Simulation summary

2×1-reconstructed Si0.5Ge0.5(100) surface, one H on each dimer atom, after it has adsorbed 3.3 HCl per nm², lateral cell area of 1.23 nm² by r2SCAN+rVV10 (remark: a rebuilt layer, which a real surface needn't reach; from a provisional projection; one random arrangement of the alloy) → mean ICOHP of the intact back bonds to Ge, Si before the modification (surface Ge bonded to 1 H of the added atoms) -5.30 eV, mean ICOHP of the intact back bonds to Ge, Si after the modification (surface Ge bonded to 1 H of the added atoms) -5.44 eV